Simulation summary

Compound & Space group & System & Functional & Cr–O nearest-neighbour bond length for charge +1 [Å] \\
\hline
Pb₂ZrTiO₆ & R3m, rhombohedral & point defect Crᵢ & r2SCAN meta-GGA & 1.99 \\